Calculated properties

| formula | system | method | remark | result |
|---|---|---|---|---|
| amorphous-phase InGaZnO₄ | O atom (of a hydroxyl; neighbours In at 2.23 Å (which has 5 O), In at 2.28 Å (6 O), In at 2.52 Å (6 O); H at 0.974 Å; 0.97 Å from the defect) at interstitial H (charge +1; as a hydroxyl; nearest metals In at 2.4 Å, In at 2.6 Å, Ga at 2.9 Å, In at 3.0 Å and Ga at 3.1 Å), 1 eV smearing, energy calibration from the experimental ZnO peak position | r2SCAN with half a core hole | not checked against measurements; a learned potential made the glass | peak cross-section of the O K-edge absorption (1st of 2 peaks) 1.45 Mb; peak cross-section of the O K-edge absorption (2nd of 2 peaks) 1.03 Mb |
| amorphous-phase In₂O₃ | In atom (bonded to 6 O; 2.62 Å from the defect) at an O vacancy holding two H (charge +2; as one H on metal and a hydroxyl; the missing O was bonded to 4 In; nearest metals In at 2.0 Å, In at 2.3 Å, In at 2.4 Å, In at 3.0 Å and In at 3.7 Å) | DFT-r2SCAN | not checked against measurements; a learned potential made the glass; without the cell's charged background, about 0.2 eV higher per unit of positive charge; with the core hole its sign may differ | initial-state In 1s binding-energy shift (relative to its element's mean in the defect-free film) 0.39 eV; initial-state In 1s binding-energy shift (relative to the same atom without the defect) 0.39 eV |
| Ru (0001), bare | reaction HfCl4 → HfCl3* + Cl* at a full inhibitor layer of benzaldehyde (bound by benzaldehyde → C7H5O* + ½ H2; 2.5 per nm²), 1.57 nm² periodic slab, gas held at 10 Pa | transition-state theory on r2SCAN+rVV10 | not checked against measurements; the inhibitors move aside, over an unknown barrier; the product can fall back, so it assumes a further step that takes 1 s; with estimated vibrations | log10 of the net rate per site in s⁻¹, ignoring competing reactions (150 °C) -5.9; log10 of the net rate per site in s⁻¹, ignoring competing reactions (250 °C) -6.1; log10 of the net rate per site in s⁻¹, ignoring competing reactions (350 °C) -7.2 |
| the aqueous half-reaction [Cu(C6H4NO2)(H2O)4]⁺ + e⁻ ⇌ [Cu(C6H4NO2)(H2O)] + 3 H2O | ligand, in any protonation state: picolinate | PBE0-D3(BJ)/SMD//B3LYP-D4 with 12 explicit outer waters | the method's mean absolute error on like measurements is 0.19 V | standard reduction potential vs SHE 0.16 V |